First-principles data

Hf3Ru3BiAsP (P-6) | PBE (remark: doubtful: it includes the strain energy of another functional's geometry) | Hf3Ru3BiAs2–Hf3Ru3BiP2 mixing energy (P3 endmembers as reference) -12.96 meV/atom